Computed values

Crystal, Symmetry, Method, Remark, Result, experimental value
Ca2TeO5, C2/c, DFT (r2SCAN), -, avg. Bader charge (Ca) 1.62 e; avg. Bader charge (Te) 3.44 e; avg. Bader charge (O) -1.33 e, -
MnLaFrSe3, Cmcm, r2SCAN+rVV10, -, electric field gradient (EFG) Vzz at manganese nuclei -3.82 ×10²¹ V/m²; quadrupole asymmetry parameter for manganese 0.36; magnitude of e²qQ/h at the Mn site 30.5 MHz; highest Mn NQR frequency 8.93 MHz, -
kieserite-type MnSeO4·H2O, -, r2SCAN+U, -, elastic tensor component C46 5.9 GPa, -
Sc2YLaSe4, P2/m, DFT (r2SCAN), -, La 5d contribution to N(EF) in states per eV per La atom 0.74; La 4f contribution to N(EF) in states per eV per La atom 0.24; Y 4d contribution to N(EF) in states per eV per Y atom 0.83; Sc 3d contribution to N(EF) in states per eV per Sc atom 1.14; Se 4p contribution to N(EF) in states per eV per Se atom 0.071, -
CoTlNaCl4, P21/m, hybrid DFT (HSE06), -, calculated minimum direct band gap 4.37 eV; calculated Eg^SOC 4.32 eV, -
Ag2TeSe, Cm, r2SCAN+rVV10, -, free-carrier plasma energy without interband screening 2.12 eV; minimum Drude plasma frequency over polarization directions 1.54 eV; lowest plasmon energy ħω_pl 11.57 eV; solar absorptance of an opaque sample 68 %; daylight transmission at 10 nm thickness 43 %; hyperbolic window width 0.00 eV, -
PdPt5Se12, C2/m, r2SCAN+rVV10, -, elastic tensor component C46 -5.8 GPa, -
hcp Cd, P63/mmc, DFT (r2SCAN), "metallic, and in good metals electrons carry most of the heat", electronic thermal conductivity κe at 300 K estimated using the Wiedemann-Franz law 55 W/(m·K); K/μ 2.06; compressional wave velocity 3.05 km/s; transverse sound velocity 1.66 km/s; Debye velocity 1.85 km/s; θ_Debye 196 K; amorphous limit of the lattice thermal conductivity 0.45 W/(m·K), "longitudinal speed of sound 2.8 km/s, transverse speed of sound 1.5 km/s (polycrystal, 293 K), Debye temperature 209 K (low-temperature value)"